Simulation summary

r2SCAN+rVV10 run on monoclinic HfK2Te3 (C2/m), (10-1) slab finished: surface energy per unit area = 0.28 J m-2
DFT-r2SCAN run on CaAgAsO4 (Cmcm), (001) surface finished: surface energy per unit area = 0.79 J m-2
DFT-r2SCAN run on tetragonal Ga2GeS (I-42d), (211) slab finished: surface energy per unit area = 0.70 J m-2
r2SCAN+rVV10 run on monoclinic CF12O2Te2 (C2/m), (11-1) slab finished: surface energy per unit area = 0.11 J m-2
DFT-r2SCAN run on triclinic Li8O6Ta (P-1), (100) slab finished: surface energy per unit area = 0.00 J m-2
r2SCAN+rVV10 run on Sr10V6O25 (P-6), (0001) surface (remark: may be polar) finished: surface energy per unit area = 0.80 J m-2
r2SCAN+rVV10 run on monoclinic As8BrIn23MnSe23 (Cm), (010) slab finished: surface energy per unit area = 0.55 J m-2
DFT-r2SCAN run on orthorhombic AlLiO4Si (Pnma), (010) slab finished: surface energy per unit area = 0.98 J m-2
DFT-r2SCAN run on trigonal PdPt5 (P-3m1), (0001) slab finished: surface energy per unit area = 1.54 J m-2
DFT-r2SCAN run on NdAcON (P4/mmm), (210) surface finished: surface energy per unit area = 0.95 J m-2
r2SCAN+rVV10 run on YSI (R3m), (10-17) surface (remark: may be polar) finished: surface energy per unit area = 0.48 J m-2
DFT-r2SCAN run on Zr3WRe5 (R-3m), (11-20) surface finished: surface energy per unit area = 2.99 J m-2
DFT-r2SCAN run on tetragonal Be2CoCu (P4/mmm), (221) slab finished: surface energy per unit area = 2.55 J m-2
DFT-r2SCAN run on Mg2Ir5AlB2 (P4/mbm), (100) surface finished: surface energy per unit area = 2.36 J m-2
DFT-r2SCAN run on rhombohedral Ge23N32Ti (R-3m), (10-11) slab finished: surface energy per unit area = 1.86 J m-2
r2SCAN+rVV10 run on TlGaI4 (P21/c), (111) surface finished: surface energy per unit area = 0.18 J m-2
r2SCAN+rVV10 run on tetragonal AgCl4Nd (P4/nbm), (212) slab finished: surface energy per unit area = 0.39 J m-2
DFT-r2SCAN run on rhombohedral calcium orthovanadate (R-3c), (10-10) slab (remark: perhaps lowered by a distortion) finished: surface energy per unit area = 0.96 J m-2
DFT-r2SCAN run on triclinic Ca3Ga2O12Te2 (P1), (001) slab finished: surface energy per unit area = 1.12 J m-2
DFT-r2SCAN run on tetragonal Ge3Sr5 (P4/ncc), (112) slab finished: surface energy per unit area = 0.62 J m-2
DFT-r2SCAN run on Fe2PdCu (P4mm), (210) surface finished: surface energy per unit area = 2.01 J m-2
DFT-r2SCAN run on monoclinic Hf11N15 (C2/m), (201) slab finished: surface energy per unit area = 1.51 J m-2
DFT-r2SCAN run on rhombohedral Hf9N24Ta7 (R3), (10-11) slab finished: surface energy per unit area = 1.73 J m-2
DFT-r2SCAN run on rhombohedral AlO6Sc3 (R-3), (11-20) slab finished: surface energy per unit area = 1.65 J m-2
r2SCAN+D4 run on Bi3SBr7 (P3m1), (01-12) surface finished: surface energy per unit area = 0.17 J m-2
DFT-r2SCAN run on cubic BaF7Nb (Pa-3), (110) slab finished: surface energy per unit area = 0.36 J m-2
DFT-r2SCAN run on BeZnAl2As2Te2 (P-421m), (110) surface finished: surface energy per unit area = 0.60 J m-2
DFT-r2SCAN run on orthorhombic SbSn2Y3Zr2 (Cmcm), (100) slab finished: surface energy per unit area = 1.22 J m-2
r2SCAN+rVV10 run on tetragonal Cs3P2Ru4Si2Y (P4/mmm), (001) slab, alternate slab termination finished: surface energy per unit area = 0.14 J m-2
DFT-PBEsol run on K3Sc7Zr3Se15 (Cm), (152) surface finished: surface energy per unit area = 0.44 J m-2
DFT-r2SCAN run on Cu2ThTi2O7 (Pnnm), (011) surface finished: surface energy per unit area = 1.25 J m-2
DFT-r2SCAN run on tetragonal CoGa2Sc3 (P4/mmm), (103) slab finished: surface energy per unit area = 1.47 J m-2